Calculated properties

crystal & space group & system & method & remark & result & experiment \\
\hline
MgZrAuAg & F-43m & neutral vacant Zr site (VZr), pure-element reservoirs, 32-atom supercell & hybrid DFT (HSE06) & doubtful: it includes the strain energy of another functional's geometry & formation energy E$_f$ 1.62 eV & - \\
Y$_3$Cu$_4$Zn$_2$ & C2/m & (110) facet, 11.6 Å thick film & HSEsol & doubtful: it includes the strain energy of another functional's geometry & γ$_{surf}$ 1.36 J/m^2 & - \\
TiHf$_5$NbC$_7$ & Cm & N-on-C substitution (NC) (site 2 of 7), substituted fraction x = 1/21 & DFT (PBEsol) & - & DOS within ~0.4 eV of E$_F$ 0.209 states/eV per atom & - \\
FePd$_3$Cu & Cmcm & (100) facet, 7.8 Å thick film & HISS & doubtful: it includes the strain energy of another functional's geometry & γ$_{surf}$ 1.44 J/m^2 & - \\
Sr5Pb3F & Fmmm & neutral F interstitial, 36-atom cell, from the pure elements & hybrid DFT (HSE06) & doubtful: it includes the strain energy of another functional's geometry & formation energy E$_f$ -4.40 eV & - \\
Ca$_2$LaSbO$_6$ & P2$_1$/c & (001) facet, 12.3 Å thick film & HISS+SOC & doubtful: the cells may differ in a second way, such as a distortion that only some of them made, so their differences needn't come from the stated change & calculated direct band gap 4.769 eV & - \\
Hf$_5$S$_7$Se$_3$ & - & 2D sheet & MS-PBEl & - & electron affinity (EA) 4.89 eV & - \\
Fe$_3$Si$_4$ & C2/m & (010) facet, 3.6 Å thick film & MS1 & - & net spin moment 1.11 μB per atom & - \\
CdI$_2$ & R-3m & 2D sheet, 2 layers thick & rVV10 & - & cleaving energy 0.29 J/m^2 & - \\
LaAu$_4$Sb & F-43m & neutral vacant La site (VLa), calculated in a cell of 24 atoms & hybrid DFT (HSE06) & - & DOS within ~0.4 eV of E$_F$ 0.295 states/eV per atom & - \\
HfSnSSe$_3$ & - & neutral vacant Se site (VSe) (site 3 of 3) in a sheet, calculated in a cell of 24 atoms & LAK & doubtful & electron affinity (EA) 4.97 eV & - \\
VMo$_{11}$ & Immm & - & PET-MAD-S 1.6 (machine-learned potential) & without LO-TO splitting & highest Γ-point phonon frequency 229 cm-1 & - \\
RbMgRhCl$_6$ & P312 & (11-20) facet, 12.5 Å thick film & DFT (r2SCAN) & - & electron affinity (EA) 5.66 eV & - \\
YFeGe$_2$ & R-3m & - & DFT (PBEsol) & not the ground state & DOS within ~0.2 eV of E$_F$ 0.722 states/eV per atom; average electron speed at the Fermi level 3.374 10⁵ m/s; spin polarization ratio near the Fermi energy -19.19 %; Hill-averaged shear modulus G$_H$ 40.68 GPa; Hill Young's modulus E$_H$ 107.9 GPa; stiffness matrix element C11 193.1 GPa & - \\
Mg$_2$HfZn$_3$ & - & (101) surface slab, roughly 12 Å in thickness, corresponding to a {310} face of the cubic parent & HSE12+SOC & - & DOS within ~0.2 eV of E$_F$ 0.391 states/eV per atom & - \\
ScFeCo2C & P4/mmm & Ni substituting for Co, 1 in 12 & hybrid DFT (HSE06) & - & DOS within ~0.4 eV of E$_F$ 0.211 states/eV per atom; spin polarization ratio near the Fermi energy -3.61 %; net spin magnetization integrated over the cell 29.05 μ_B; maximum local spin moment 2.475 μ_B & - \\
Zr$_8$C$_3$N$_2$ & C2/m & (110) facet, 5.6 Å thick film & DFT (r2SCAN) & - & γ$_{surf}$ 2.16 J/m^2 & - \\
GeS$_2$ & Fdd2 & B-on-Ge substitution (BGe) (site 1 of 2), substituted fraction x = 1/12 & hybrid DFT (HSE06) & - & lattice parameter a 10.75 Å; unit-cell edge length b 22.39 Å; unit-cell parameter c 8.512 Å; average bond length at the dopant site (4 nearest neighbors) 1.919 Å; ΔV/V (per-atom volumes) -1.373 % & - \\
Sc$_2$RuBi & P4/mmm & (110) facet, 9.2 Å thick film & EV93 & doubtful & DOS within ~0.2 eV of E$_F$ 0.781 states/eV per atom & - \\
ZrS2Br2 & C2/m & sheet, 1 layer & rVV10 & - & E$_{form}$ -1.35 eV/atom & - \\
CaScTaIr2 & - & (100) film, about 9 Å thick & MS1 & - & calculated E$_g$ 0.00 eV & - \\
Ir$_2$PtNiSi$_4$ & Amm2 & - & DFT (PBEsol) & - & volume 13.1 Å³/atom & - \\
chalcopyrite CuInSe2 & I-42d & - & hybrid DFT (HSE06) & - & calculated maximum gap around the Fermi energy 0.768 eV; calculated occupied-unoccupied gap 0.768 eV & band gap = 1.04 eV (chalcopyrite) \\
Ca$_5$S$_4$Se & C2/m & (110) facet, 7.6 Å thick film & hybrid DFT (HSE06) & - & calculated direct band gap 2.988 eV & - \\